First-principles data

With DFT (r2SCAN), we obtain for Zn3V2Zr4C3 (space group C2/c, #15) an electron occupation of the 2p subshell per carbon atom of 3.3 and a normalized first moment of the occupied C 2p projected density of states about EF of -3.62 eV. Calculations on Zn2Pd3Hf2 (space group C2/m, #12) with DFT (r2SCAN) yield an electron occupation of the 5d subshell per hafnium atom of 3.0, a normalized first moment of the occupied Hf 5d projected density of states about EF of -2.96 eV, an electron occupation of the 4d subshell per palladium atom of 9.2, a normalized first moment of the occupied Pd 4d projected density of states about EF of -4.01 eV, an electron occupation of the 3d subshell per zinc atom of 10 and a normalized first moment of the occupied Zn 3d projected density of states about EF of -7.67 eV. With DFT (r2SCAN), we obtain for CuYPH (space group P4/nmm, #129) an E_f of -0.9 eV atom⁻¹. With DFT (r2SCAN), we obtain for Ga4CuNi3La2 (space group P-4m2, #115) an electron occupation of the 3d subshell per copper atom of 9.7, a normalized first moment of the occupied Cu 3d projected density of states about EF of -3.38 eV, an electron occupation of the 4s subshell per gallium atom of 1.2, a normalized first moment of the occupied Ga 4s projected density of states about EF of -6.51 eV, an electron occupation of the 4p subshell per gallium atom of 2.3 and a normalized first moment of the occupied Ga 4p projected density of states about EF of -2.68 eV. With r2SCAN+rVV10, we obtain for Cu2GeSiTe4 (space group Fmm2, #42) a Fermi-level density of states of 0.030 per eV per atom. Calculations on TiPd3Se4 (space group P-43m, #215) with r2SCAN+rVV10 yield an E_f of -0.5 eV atom⁻¹. With DFT (r2SCAN), we obtain for the 121Sb nuclear gamma resonance (NGR) spectrum of NbTi6Sb (space group Amm2, #38) a Sb Mössbauer shift δ (w.r.t. InSb) of 2.61 mm/s, a quadrupolar coupling constant at the Sb nucleus of -1.58 mm/s, a principal component of the electric field gradient at the antimony site of 3.60 ×10²¹ V/m² and a Sb-site field-gradient asymmetry parameter of 0.58. With r2SCAN+U, we obtain for Zr4AmCe3O14 (space group R-3m, #166) a local magnetic moment on Ce of 0.93 Bohr magnetons and a local magnetic moment on Am of 5.44 Bohr magnetons. With DFT (r2SCAN), we obtain for Pu2C2Br (space group C2/c, #15) an atomic volume of 19 Å³/atom. Calculations on RhTaO4 (space group Cmmm) with DFT (r2SCAN) yield a ρλ figure of merit along the worst transport axis of 750 ×10⁻¹⁶ Ω m². With DFT (r2SCAN), we obtain for Pt6NiCo (space group P4/mmm, #123) an absolute value of the spin moment μS at the Co site (SOC included) of 2.25 Bohr magnetons, an absolute value of the spin moment μS at the Ni site (SOC included) of 0.81 Bohr magnetons, an absolute value of the spin moment μS at the Pt site (SOC included) of 0.23 Bohr magnetons and a total spin mag. moment incl. SO coupling of 4.21 μB per formula unit. Calculations on GaZnNi (space group Amm2, #38) with DFT (r2SCAN) yield an unscreened plasma frequency of 6.29 eV, an RMS Fermi velocity of 7.60 ×10⁵ m/s, a figure of merit ρ0λ of 10.4 ×10⁻¹⁶ Ω m², a smallest principal plasma frequency of 5.26 eV, a maximum plasma frequency of 6.82 eV and a ρλ product along the best axis of 9.32 ×10⁻¹⁶ Ω m². With r2SCAN+rVV10, we obtain for Sn4TeSe2S (space group P2/m, #10) an elastic constant C11 of 92.6 GPa, an elastic constant C12 of 25.7 GPa, an elastic constant C13 of 41.4 GPa, an elastic constant C22 of 94.8 GPa, an elastic constant C23 of 42.3 GPa and an elastic constant C33 of 77.9 GPa. Calculations on MoNpBi2O8 (space group C2/m, #12) with r2SCAN+U yield an electron occupation of the 5f subshell per neptunium atom of 3.6, an occupied Np 5f band center relative to the valence band maximum of -2.60 eV, an electron occupation of the 4d subshell per molybdenum atom of 3.7, an occupied Mo 4d band center relative to the valence band maximum of -3.66 eV, an electron occupation of the 2p subshell per oxygen atom of 4.8 and an occupied O 2p band center relative to the valence band maximum of -3.62 eV. Calculations on Ru5VZr6 (space group Immm, #71) with DFT (r2SCAN) yield an atomic volume of 18 Å³/atom. Calculations on AuAg3O2 (space group R-3m, #166) with DFT (r2SCAN) yield a calculated min. direct gap (incl. SOC) of 0.78 eV. With r2SCAN+U, we obtain for UAcCa2O6 (space group R3, #146) an average atomic basin volume of calcium from Bader analysis of 12.2 Å³, an average atomic basin volume of actinium from Bader analysis of 22.6 Å³, an average atomic basin volume of uranium from Bader analysis of 16.1 Å³ and an average atomic basin volume of oxygen from Bader analysis of 16.1 Å³. Calculations on YbNaAs2O7 (space group C2, #5) with DFT (r2SCAN) yield an effective density of states in the valence band at 300 K of 5.6e+20 cm^-3, a spacing between the uppermost valence band and the next one of like spin of 0.02 eV and an absolute VBM↑–VBM↓ separation of 0.56 eV. With DFT (r2SCAN), we obtain for Nb6Mo5Fe (space group Immm) a ρλ figure of merit along the worst transport axis of 15.7 ×10⁻¹⁶ Ω m². Calculations on Al3Zn2Mg (space group Immm, #71) with DFT (r2SCAN) yield a ρλ figure of merit along the worst transport axis of 13.9 ×10⁻¹⁶ Ω m². With DFT (r2SCAN), we obtain for MnSc6P2 (space group P-62m, #189) an elastic constant C11 of 155 GPa, an elastic constant C12 of 50.6 GPa, an elastic constant C13 of 51.4 GPa, an elastic constant C33 of 104 GPa and an elastic constant C44 of 64.5 GPa. Calculations on Dy2NiSn6 (space group Cmmm) with DFT (r2SCAN) yield a principal component of the electric field gradient at the nickel site of -2.47 ×10²¹ V/m², a Ni-site field-gradient asymmetry parameter of 0.06, an unsigned quadrupole coupling constant (QCC) of Ni of 9.69 MHz and a highest Ni NQR frequency of 4.85 MHz. Calculations on SnGaCo (space group I4/mmm, #139) with DFT (r2SCAN) yield an unsigned quadrupole coupling constant (QCC) of Ga of 45.8 MHz, a highest Ga NQR frequency of 25.8 MHz, a principal component of the electric field gradient at the tin site of -10.9 ×10²¹ V/m² and a Sn-site field-gradient asymmetry parameter of 0.00. Calculations on CuSeO4 (space group P21/m, #11) with r2SCAN shifted to the HSE06 gap yield a lowest photon energy with direct absorption coefficient α_dir ≥ 1 μm⁻¹ of 3.87 eV, a calculated absorption edge offset above Eg of 0.06 eV, a lowest photon energy with direct absorption coefficient α_dir ≥ 10 μm⁻¹ of 3.93 eV, a direct absorption coefficient at 589 nm of 0.00 per μm and a η_max of an ideal 0.5 μm thick solar cell (direct transitions only) of 0.1 %.